| crystal | space group | system | method | remark | result |
|---|---|---|---|---|---|
| Sc3ZrSn2 | P-4m2 | - | r2SCAN | doubtful: the average over energy may be far from the value at the Fermi level itself, and can even change the other way | DOS near EF (about ±0.4 eV) 0.737 states/eV per atom |
| Ba2Pt3Zn6 | P31m | - | r2SCAN+D3(BJ) | - | DOS near EF (about ±0.4 eV) 0.367 states/eV per atom |
| BaMg3Ga2 | P-1 | neutral Ba vacancy, 36-atom cell | PBEsol | - | DOS near EF (about ±0.4 eV) 0.513 states/eV per atom |
| V4AlB5 | Amm2 | - | PBEsol | - | DOS near EF (about ±0.4 eV) 0.452 states/eV per atom |
| NbMoSi | P31m | Sb-for-Si substitution (SbSi) (9-fold site), 1 in every 9 substituted | PBEsol | - | DOS near EF (about ±0.4 eV) 0.408 states/eV per atom |
| Mo8MgAl39 | C2 | - | PBEsol | - | DOS near EF (about ±0.4 eV) 0.210 states/eV per atom |
| Ba2Pt8As | Cm | neutral Pt vacancy (next to 1 As and 7 Pt), 33-atom cell | optB88-vdW | - | DOS near EF (about ±0.4 eV) 0.570 states/eV per atom |
| Zr4AuGa | P4/mcc | neutral Au-on-Zr antisite, 24-atom cell | HSE06 | - | DOS near EF (about ±0.4 eV) 0.766 states/eV per atom |
| WTi2SiC4 | P3m1 | Mo-for-W substitution (MoW), 1 in every 4 substituted | optB86b-vdW | - | DOS near EF (about ±0.4 eV) 0.355 states/eV per atom |
| TaPt2Se6 | P-3m1 | Bi-for-Ta substitution (BiTa), 1 in every 4 substituted | LDA | - | DOS near EF (about ±0.4 eV) 0.255 states/eV per atom |
| ZrNi6Si4 | P-6m2 | Ga-for-Si substitution (GaSi) (6-fold site), 1 in every 12 substituted | PBEsol | - | DOS near EF (about ±0.4 eV) 0.505 states/eV per atom |
| 1T-ZrTe2 | P-3m1 | Ag substituting for Zr, 1 in 9 | r2SCAN+rVV10 | - | DOS near EF (about ±0.4 eV) 0.363 states/eV per atom |
| A15 V3Ge | Pm-3n | As substituting for V, 1 in 24 | r2SCAN | - | DOS near EF (about ±0.4 eV) 0.916 states/eV per atom |
| IrNi3Si2 | Pmc21 | Cu substituting for Ni (next to 8 Ni and 5 Si), 1 in 12 | TASK | - | DOS near EF (about ±0.4 eV) 0.242 states/eV per atom |
| Zr3CoPtNiAl3 | P3 | neutral Zr-on-Al antisite (ZrAl), 27 atoms per supercell | r2SCAN | - | DOS near EF (about ±0.4 eV) 0.520 states/eV per atom |
| Sr2In2Bi2As | C2/m | neutral As vacancy, 28-atom cell | PBEsol | - | DOS near EF (about ±0.4 eV) 0.407 states/eV per atom |
| TaW | P-1 | Mo-for-Ta substitution (MoTa) (site 3 of 4), 1 in every 16 substituted | WC | - | DOS near EF (about ±0.4 eV) 0.658 states/eV per atom |
| Ti4GaSiC2 | P-6m2 | neutral Ti-on-Ga antisite (TiGa), 32 atoms per supercell | MN15-L | - | DOS near EF (about ±0.4 eV) 0.444 states/eV per atom |
| CaCu2O3 | Pmmn | Ta-for-Ca substitution (TaCa), 1 in every 8 substituted | HSEsol | - | DOS near EF (about ±0.4 eV) 0.174 states/eV per atom |
| Fe12GaSn | P2/m | - | r2SCAN | - | DOS near EF (about ±0.4 eV) 0.564 states/eV per atom; spin polarization near the Fermi level -40.31 %; maximum spin magnetic moment on a single atom 2.755 Bohr magnetons; E_mix (ref. Fe6Ga and Fe6Sn, both R-3m) 3.210 meV per atom |
| WNi4 | I4/m | - | r2SCAN | - | DOS near EF (about ±0.4 eV) 0.966 states/eV per atom |
| TaMnCo2 | Fm-3m | vanadium-for-Mn substitution, 1 in every 8 substituted | r2SCAN | - | DOS near EF (about ±0.4 eV) 0.450 states/eV per atom; spin polarization near the Fermi level 74.68 %; total spin moment ms of the cell 45.84 Bohr magnetons; maximum spin magnetic moment on a single atom 3.684 Bohr magnetons |
| Hf2MnIr | Fm-3m | neutral Hf vacancy (VHf), 32 atoms per supercell | HSE06 | - | DOS near EF (about ±0.4 eV) 0.311 states/eV per atom |
| Ti2Ni2Cu2InAl | P-4m2 | - | r2SCAN+SOC | - | DOS near EF (about ±0.4 eV) 0.490 states/eV per atom |
| Ti3IrO | I4/mcm | Fe-for-Ir substitution (FeIr), 1 in every 8 substituted | PBEsol+U | - | DOS near EF (about ±0.4 eV) 0.652 states/eV per atom |
| CaScCu2Ge2 | P-3m1 | - | PBEsol | - | DOS near EF (about ±0.4 eV) 0.365 states/eV per atom; modulus of rigidity (Hill average) 52.22 GPa; Hill-averaged Young's modulus 128.5 GPa; second-order elastic constant C11 195.8 GPa; second-order elastic constant C12 49.31 GPa; second-order elastic constant C13 40.92 GPa |
| La8AgGa2 | P-1 | - | HISS | - | DOS near EF (about ±0.4 eV) 0.772 states/eV per atom |
| Ti6TaSiC4 | P-6m2 | - | PBEsol | - | DOS near EF (about ±0.4 eV) 0.449 states/eV per atom |
| Y2CS | R-3m | - | PBEsol | - | DOS near EF (about ±0.4 eV) 0.182 states/eV per atom |
| MoPtNi2 | Pnma | Al-for-Pt substitution (AlPt), 1 in every 8 substituted | HSE06 | - | DOS near EF (about ±0.4 eV) 0.501 states/eV per atom |
| Sc6ZrS8 | Fm-3m | - | r2SCAN | - | DOS near EF (about ±0.4 eV) 0.487 states/eV per atom |
| NbIr | P4/mmm | - | HSE12s | - | DOS near EF (about ±0.4 eV) 0.698 states/eV per atom |